{"compound": "monoclinic Li2SnGeSe3S", "space_group": "Cm, no. 8", "method": "DFT (PBEsol)", "Voigt–Reuss–Hill shear modulus [GPa]": 14.62, "Young's modulus (Voigt–Reuss–Hill average) [GPa]": 37.06, "largest normal-mode wavenumber at the simulation cell's Brillouin-zone center [1/cm]": 372.1, "polycrystalline Poisson's ratio ν (Hill average)": 0.267, "polycrystalline P-wave velocity [km s⁻¹]": 3.266, "transverse sound velocity v_t of the polycrystalline aggregate [km s⁻¹]": 1.841}
{"compound": "orthorhombic SrLaAuSTe2", "space_group": "Cmcm, no. 63", "system": "(001) in-plane biaxial strain of -1.6%", "method": "r2SCAN meta-GGA", "cell volume per atom [Å^3/atom]": 29}
{"compound": "monoclinic KNaZn3O4", "space_group": "Cm, no. 8", "method": "DFT (PBEsol)", "cell volume per atom [Å^3/atom]": 13}
{"compound": "rhombohedral Rh4Bi4Se3S", "space_group": "R3, no. 146", "method": "HSE06 hybrid DFT", "ρ [g/cc]": 10.27, "average nearest-neighbor distance ⟨d_NN⟩ [Å]": 2.558, "a-axis lattice constant [Å]": 8.827, "cell length c [Å]": 10.90, "average nearest-neighbor distance around Se (CN = 4) [Å]": 2.579, "average nearest-neighbor distance around S (CN = 4) [Å]": 2.528}